DFT results

PBE predicts that monoclinic K$_4$AgAuSb$_2$ (space group C2/m) (remark: doubtful) has a total (electronic + ionic) dielectric constant of 13.5.
PBEsol gives cubic Mg$_4$SnSiO$_8$ (space group F-43m) a total (electronic + ionic) dielectric constant of 9.8.